Simulation summary

[HSE06 on r2SCAN geometries] amorphous Ga-Zn mixed oxide with a molar Ga-to-Zn ratio of 5:1, O atom (bonded to 3 Ga; 2.36 Å from the defect) at an O vacancy (charge +2; the missing O was bonded to 3 Ga and 1 Zn; nearest metals Zn at 2.3 Å, Ga at 2.4 Å, Ga at 2.5 Å, Ga at 2.6 Å and Ga at 3.2 Å) (remark: such values missed their lab check; a learned potential made the glass; includes a lasting rearrangement of the glass): ¹⁷O QCC (C_Q) = 5.02 MHz
[r2SCAN] O on N's site with added H near the interface of Al2O3 on GaN(0001), 0.9 Å into the GaN from interface 1, the Ga face, (0001), of GaN against Al2O3 (remark: one site in one model; shallow levels aren't counted): stable charge state at the VBM of GaN = 2 e, q (EF at GaN CBM) = 0.00 e
[PBEsol] Ir(111) with a (2×2) O adlayer at quarter-monolayer coverage in fcc hollows, band of the bend of CH bonded to two C and Ir (mixed with the C-C stretch of CH bonded to two C and Ir; the 4th highest in wavenumber of 6 such; one mode per cell) at the reacting site after the step RuCp2 → Ru(C5H5)* + C5H5*, 1.0 nm² cell (remark: such values missed their lab check in r2SCAN+rVV10; the product may have lower forms): harmonic vibrational wavenumber ν̃ = 1044 cm⁻¹
[PBEsol] hydroxylated α-cristobalite SiO2(101) (single silanols, 4.9 OH/nm²), band of the O-H stretch of weakly hydrogen-bonded OH bonded to Mg and Si (one mode per cell) at the reacting site after the step Mg-O-H* + HfCl4 → Mg-O-HfCl3* + HCl (earlier: MgCp2 binds at O-H and loses Cp as CpH, then H2O replaces the grafted group's Cp with OH, releasing CpH), 1.6 nm² cell (remark: such values missed their lab check in r2SCAN+rVV10; the product may have lower forms): harmonic vibrational wavenumber ν̃ = 3287 cm⁻¹
[rev-vdW-DF2//r2SCAN+rVV10] F-covered HfN(100) at a coverage of 14.7 F atoms/nm², starting from the clean surface, removal of one surface atom as HfF(g), 0.81 nm² cell (remark: not checked against measurements; a rebuilt layer, which a real surface needn't reach; an upper bound; r2SCAN+rVV10's magnetism here may be an artefact): lowest removal energy found among the sites, with any ligands supplied by the surface = 7.51 eV
[r2SCAN] zinc telluride in F-43m, (111) cleavage (remark: this method missed its lab check; may depend on the slab's thickness; leaves out plastic flow and lattice trapping): Griffith fracture toughness K_Ic (min. over crack front orientations) = 0.252 MPa m^0.5, highest mode-I Griffith critical stress intensity KG among all crack-front directions = 0.255 MPa m^0.5
[PBE0-D3(BJ)/SMD//B3LYP-D4] the aqueous cleavage of the Si-Si bond of SiH(OSiH3)(SiH3)-SiH3 (a cluster model of silicon's native oxide) by HF2⁻ with NH4⁺, 3 further explicit waters, etchant at 1 mol/L, its parts already together, associative path (remark: this method missed its lab check; B3LYP-D4 and ωB97M-V disagree, so the saddle may be misplaced): Gibbs free energy barrier at 25 °C (largest rise from the reactants or any preceding minimum) = 86.5 kJ mol⁻¹, per-bond log10 TST rate (rate in s⁻¹) for 1 M preassociated etchant at T = 25 °C = -2.4
[HSE06] O vacancy near the o-HfO2(100)/a-SiO2 interface, 5.7 Å into the orthorhombic HfO2 from interface 2, at a site bonded to 3 Hf (remark: one site in one model; this method missed its lab check): A_iso(177Hf) of the atom with the highest spin population, q = +1 = 178.0 MHz
[transition-state theory on r2SCAN+rVV10] a single W adatom on Mo(110) with Pd in a quarter of its top layer (remark: not checked against measurements; the added element's arrangement is assumed): per-path rate constant for hopping in the lowest-barrier direction at 25 °C = 2.8e-10 s⁻¹, per-path rate constant for hopping in the lowest-barrier direction at 100 °C = 6.8e-06 s⁻¹, per-path rate constant for hopping in the lowest-barrier direction at 250 °C = 0.67 s⁻¹, per-path rate constant for hopping in the lowest-barrier direction at 400 °C = 390 s⁻¹
[PBEsol (partly with r2SCAN force constants) + T-matrix and Boltzmann transport] 4H-SiC in P63mc, Ca on C's site, 4H polytype, hexagonal (h) C site, charge +2, Ca relaxed off the site, no free-carrier scattering, averaged over directions (remark: the same calculation in r2SCAN missed its lab check on dopants that give free carriers; the defect's scattering is probably a little low; may not be converged in the phonon mesh; rough, as its electronic state depends on the k-points): defect concentration at which κ_latt(300 K) is 10% below its defect-free value = 1.4e+18 cm⁻³, defect concentration at which κ_latt(300 K) is 50% below its defect-free value = 2.8e+19 cm⁻³
[TASK] Ga on Si's site near the interface of SiO2 on the polar faces of Al0.25Ga0.75N, 1.2 Å into the amorphous SiO2 from interface 2, the N face, (000-1), of Al0.25Ga0.75N against SiO2, at a site bonded to 1 N + 3 O (remark: one site in one model; shallow levels aren't counted; includes a wider rearrangement of the stack): stable charge state at the VBM of Al0.25Ga0.75N = 1 e, q (EF at Al0.25Ga0.75N CBM) = -1 e
[HSE06] Si vacancy with 3 added H atoms near the Si3N4/Si(001) interface, 3.8 Å into the Si from interface 1 (remark: one site in one model; this method missed its lab check): A_iso(29Si) of the atom with the highest spin population, q = 0 = -280.0 MHz
[PBEsol] In4 cluster adsorbed on clean RuO2(110), lowest form found, unreacted with the surface (remark: the same calculation in r2SCAN+rVV10 missed its lab check; the slab's magnetism may be an artefact): Eb/n relative to isolated adatoms (positive = attractive) = -0.01 eV, energy required to detach a single atom from the cluster onto the bare surface as an isolated adatom = 0.00 eV, E_bind per atom, free-atom reference (positive = stable) = 3.07 eV, energy to split into supported clusters of 2 and 2 atoms = -0.13 eV
[HSE06] m-zirconia, C-Ta pair (C_{O}–Ta_{Zr}), charge 0, spin 1/2, on the O site with 4 Zr at a mean 2.21 Å, about C1 symmetry, nucleus: O with 3 Zr at 2.15 to 2.30 Å and 1 Ta at 2.28 Å, 2.63 Å from the atom with the most spin (remark: this charge is never the stable one): principal component of A(¹⁷O) with the smallest absolute value = -10.8 MHz, oxygen-17 hyperfine interaction tensor eigenvalue with the middle absolute value = -10.9 MHz, ¹⁷O A-tensor eigenvalue of largest magnitude = -24.8 MHz, A_iso^core(¹⁷O) = 3.48 MHz
[r2SCAN] Ni at the Σ11 (332)[1-10] symmetric tilt grain boundary in fcc Cu, most stable site, one solute atom per 1.20 nm²: shortest Ni–Cu interatomic distance involving the solute = 2.39 Å, Bader charge of the Ni solute = -0.07 e, Voronoi volume of the Ni solute = 11.3 Å3
[LAK ΔSCF on r2SCAN geometries] amorphous InGaZnO4, metal with a share of the trapped electrons at an O vacancy holding one H (charge -1; with two electrons trapped on metals) (remark: not checked against measurements; a learned potential made the glass; without the cell's charged background, about 0.2 eV higher per unit of positive charge; some sites may ionize in a larger cell; some sites include a lasting rearrangement of the glass; most sites are probably less stable than at charge +1): Zn 2p core-level shift (CLS) averaged over 27 Zn sites and referenced to the mean Zn binding energy in the defect-free film = -0.12 eV, minimum Zn 2p core-level binding-energy shift over 27 Zn sites (relative to the Zn mean in the defect-free film) = -0.65 eV, Zn 2p binding energy minus its mean over Zn atoms in the defect-free film, highest of 27 sites where the atom in question is Zn = 0.50 eV, ΔEB(Zn 2p) averaged over the 5 sites with a first coordination shell of 2 O and 1 H, measured from the mean Zn value in the film without defects = 0.17 eV, avg. ΔBE(Zn 2p) (15 sites bonded to 3 O, vs. mean Zn BE of the defect-free film) = -0.21 eV, avg. ΔBE(Zn 2p) (5 sites bonded to 4 O, vs. mean Zn BE of the defect-free film) = -0.33 eV